Calculated properties

The band of the O-H stretch of weakly hydrogen-bonded OH bonded to Hf and Si (one mode per cell) at the reacting site after the step B-O-H* + HfCl4 → B-O-HfCl3* + HCl (earlier: BCl3 binds at O-H and loses Cl as HCl, then H2O replaces the grafted group's Cl with OH, releasing HCl (twice)) on α-cristobalite SiO$_{2}$(101) with a single-silanol density of 4.9 nm⁻² (1.6 nm² cell) was studied in r²SCAN+rVV10 (remark: such values missed their lab check in r2SCAN+rVV10; the product may have lower forms), where its ν̃_harm equals 3598 cm^-1 and its harmonic wavenumber with deuterium substituted for hydrogen equals 2619 cm^-1.